| compound | symmetry | method | computed bandgap energy [eV] |
|---|---|---|---|
| SrCaAu2P2 | Imm2 | CAM-B3LYP | 1.96 |
| HfIn2 | P4/mmm | r2SCAN+SOC | 0.00 |
| TiIn | P4/mmm | DFT (LDA) | 0.00 |
| InAlGa3PAs4 | Cm | PBEsol0 | 2.21 |